Ti2Si3C5 [P3m1] | SevenNet-0 (machine-learned potential) | ΔEf -0.3 eV per atom
cubic Li2AuBi [F-43m, #216] | PBE | ΔEf -0.4 eV per atom
trigonal ordered W0.5Mo0.5Se2 [P-3m1, #164] | LDA (remark: doubtful: it includes the strain energy of another functional's geometry) | ΔEf -0.6 eV per atom
trigonal ordered W0.5Mo0.5Al5 [P312, #149] | PBE (remark: doubtful: it includes the strain energy of another functional's geometry) | ΔEf -0.2 eV per atom
tetragonal GeBiSbTe4 [I-4m2, #119] | PET-OMat-S (machine-learned potential) | ΔEf 0.0 eV per atom
orthorhombic Sr2OCl2 [Cmmm, #65] | PBE | ΔEf -2.5 eV per atom
orthorhombic V3WS8 [Imm2, #44] | LDA (remark: doubtful: it includes the strain energy of another functional's geometry) | ΔEf -1.1 eV per atom
triclinic In2Ga4ScAlO12 [P1, #1] | MACE-MPA-0 (machine-learned potential) (remark: doubtful: it relaxed to a cell whose proportions differ from the given one's by over 8%) | ΔEf -2.2 eV per atom
β-Sn3N4 [P63/m] | PBE+D3(BJ) | ΔEf 0.2 eV per atom
monoclinic Zr2NbCN2 [Cm, #8], Cm-ordered, unlike-pair fraction 67% | r2SCAN | ΔEf -1.1 eV per atom
monoclinic Pd4B3 [C2/c, #15] | r2SCAN (remark: doubtful: it includes the strain energy of another functional's geometry) | ΔEf 0.0 eV per atom
SnSi2O6 [C2] | PBE (remark: doubtful: it includes the strain energy of another functional's geometry) | ΔEf -2.2 eV per atom